Task: estimate the PET-OMat-S (machine-learned potential) result for a Sc₄TiSb₅(001) slab (I4/mmm, No. 139) (14.4 Å thin film).
Answer: γ_surf 0.47 J m-2

Q: What does r2SCAN+D3(BJ) give for a RbZnP(11-20) slab (P-6m2, No. 187) (8.1 Å thin film)?
A: The γ_surf is 0.60 J m-2.

Task: estimate the GGA-PBEsol result for the (10-10) surface of Au5Ag (P-62m) (4.3 Å film).
Answer: γ_surf 1.29 J m-2

Q: What does HSE12 give for a Tl₂ZrBr₆(001) slab (C2/m, No. 12) (12.2 Å thin film) (remark: doubtful: it includes the strain energy of another functional's geometry)?
A: The γ_surf is 0.04 J m-2.

Task: estimate the BEEF-vdW result for a half-Heusler TiRhSb(110) slab (8.6 Å thin film).
Answer: γ_surf 1.51 J m-2

Q: What does HSE give for a Hf₂GaN(10-10) slab (P6₃/mmc, No. 194) (13.8 Å thin film) (remark: doubtful: it includes the strain energy of another functional's geometry)?
A: The γ_surf is 2.52 J m-2.

Task: estimate the MACE-MPA-0 (machine-learned potential) result for the (001) surface of V4AgTe8 (F-43m) (5.4 Å film).
Answer: γ_surf 0.20 J m-2

Task: estimate the HSE result for a Ca₃N₂(10-11) slab (P-3m1, No. 164) (17.8 Å thin film).
Answer: γ_surf 0.73 J m-2

Task: estimate the r²SCAN result for the (110) surface of CoPt2Ni (Pmm2) (4.3 Å film).
Answer: γ_surf 1.82 J m-2

Task: estimate the GGA-PBEsol result for a VPd₅Au₂(100) slab (I4/mmm, No. 139) (3.9 Å thin film).
Answer: γ_surf 1.72 J m-2

Task: estimate the GGA-PBEsol result for a CaMgGe(100) slab (P4/nmm, No. 129) (13.1 Å thin film).
Answer: γ_surf 0.93 J m-2

Q: What does r²SCAN give for a PtAg₃(311) slab (Pm-3m, No. 221) (6.0 Å thin film)?
A: The γ_surf is 1.33 J m-2.

Q: What does PET-OMAD-S (machine-learned potential) give for the (11-20) surface of HgBiAs (R3m) (6.0 Å film)?
A: The γ_surf is 0.37 J m-2.

Q: What does EAM (force field) give for a NiAu₃(110) slab (P4/mmm, No. 123) (4.1 Å thin film)?
A: The γ_surf is 1.16 J m-2.

Task: estimate the r²SCAN result for a SrCaAuAl(010) slab (Amm2, No. 38) (8.7 Å thin film).
Answer: γ_surf 0.65 J m-2

Q: What does LDA+SOC give for a ScZrP₂(110) slab (P4/mmm, No. 123) (7.9 Å thin film) (remark: doubtful: it includes the strain energy of another functional's geometry)?
A: The γ_surf is 0.99 J m-2.

Task: estimate the GGA-PBEsol result for a CrP₂(100) slab (C2/m, No. 12) (14.1 Å thin film).
Answer: γ_surf 1.72 J m-2

Q: What does SG4 give for an ordered CaIrGa₀.₅Al₀.₅(001) slab (C2/c, No. 15) (8.3 Å thin film) (remark: doubtful: it includes the strain energy of another functional's geometry)?
A: The γ_surf is 1.31 J m-2.

Q: What does HSE give for the (100) surface of TaNbSn (I4mm) (8.8 Å film) (remark: doubtful: it includes the strain energy of another functional's geometry)?
A: The γ_surf is 2.30 J m-2.

Q: What does sX-LDA give for a Rb₂ZrCl₂I₄(001) slab (C2/m, No. 12) (6.4 Å thin film) (remark: doubtful: it includes the strain energy of another functional's geometry)?
A: The γ_surf is 0.06 J m-2.

Task: estimate the r²SCAN result for a La₂IrAg(10-10) slab (R-3m, No. 166) (12.1 Å thin film) (remark: doubtful: the cells may differ in a second way, such as a distortion that only some of them made, so their differences needn't come from the stated change).
Answer: γ_surf 0.90 J m-2

Q: What does r2SCAN+SOC give for a NbCuAl(110) slab (I4mm, No. 107) (16.2 Å thin film)?
A: The γ_surf is 1.95 J m-2.

Task: estimate the CHGNet 0.3.0+D3(BJ) (machine-learned potential) result for a Ca₂AsI(11-20) slab (R-3m, No. 166) (8.7 Å thin film).
Answer: γ_surf 0.75 J m-2

Task: estimate the GGA-PBEsol result for the (100) surface of InAu2Sb (Pmmn) (6.6 Å film).
Answer: γ_surf 0.76 J m-2

Task: estimate the HSE result for a GeSiN₂O(010) slab (Cc, No. 9) (11.3 Å thin film).
Answer: γ_surf 1.98 J m-2

Task: estimate the r²SCAN result for a CaLa₂Cu₂O₆(101) slab (I4/mmm, No. 139) (7.4 Å thin film).
Answer: γ_surf 1.09 J m-2

Q: What does HSE give for a FeZn₂(001) slab (I4₁/amd, No. 141) (5.4 Å thin film) (remark: doubtful: it includes the strain energy of another functional's geometry)?
A: The γ_surf is 1.45 J m-2.

Task: estimate the r2SCAN+SOC result for the (010) surface of CuInGa3 (P21/m) (5.8 Å film).
Answer: γ_surf 0.66 J m-2

Task: estimate the GGA-PBEsol result for a Fe₂Pt(001) slab (I4₁/amd, No. 141) (5.6 Å thin film).
Answer: γ_surf 2.23 J m-2

Q: What does HSE give for an Au₈Cu(001) slab (I4/mmm, No. 139) (5.9 Å thin film) (remark: doubtful: it includes the strain energy of another functional's geometry)?
A: The γ_surf is 1.05 J m-2.

Task: estimate the DFT-LDA result for an Ag₂CuAl₂(010) slab (Imm2, No. 44) (5.6 Å thin film) (remark: doubtful: it includes the strain energy of another functional's geometry).
Answer: γ_surf 1.45 J m-2

Task: estimate the r²SCAN result for the (100) surface of LaAgSb2 (P4/nmm) (8.8 Å film).
Answer: γ_surf 0.89 J m-2